DD-PBE0 on HSE06 geometries predicts that Al on Hf's site next to interstitial Cu in monoclinic HfO2 (space group P21/c) (charge -1, spin 1/2, about C1 symmetry, nucleus: Hf with 7 O at 2.08 to 2.28 Å and 1 Cu at 2.60 Å, 2.6 Å from the atom with the most spin) (remark: hardly checked against measurements for such a metal; this charge is never the stable one; the orbital term is left out, and may be large; the isotropic part lacks core polarization) has an A_iso(¹⁷⁷Hf) of 27.1 MHz and a ¹⁷⁷Hf anisotropic hyperfine parameter b (A∥ = a + 2b) of 8.17 MHz.